DFT results

| Crystal | System | Functional | Remark | Shortest bond from adsorbate Rh to surface Rh [Å] | Smallest bond length between C of the adsorbate and Rh of the surface [Å] | Longest rhodium-carbon bond length in the adsorbate [Å] | Largest C-C bond length inside the adsorbate [Å] | C–O bond length in the adsorbate [Å] |
|---|---|---|---|---|---|---|---|---|
| RhCp(CO)2 adsorbed on Rh(111) precovered with 1.3 (Cp) per nm² | 1.57 nm² of surface per periodic cell | rev-vdW-DF2 | it may split as it lands | 2.67 | 1.93 | 2.34 | 1.44 | 1.19 |